{"compound": "Mn2Rh3Sb", "space_group": "P-3m1", "method": "r²SCAN+rVV10", "net magnetic moment [μB/atom]": 1.67}
{"compound": "rhombohedral Li6OF4", "space_group": "No. 166", "method": "r²SCAN+rVV10", "net magnetic moment [μB/atom]": 0.00}
{"compound": "orthorhombic Fe2As (diiron arsenide)", "space_group": "No. 57", "method": "r2SCAN", "net magnetic moment [μB/atom]": 0.00}
{"compound": "tetragonal K2NiO2", "space_group": "No. 139", "method": "r²SCAN+rVV10", "net magnetic moment [μB/atom]": 0.00}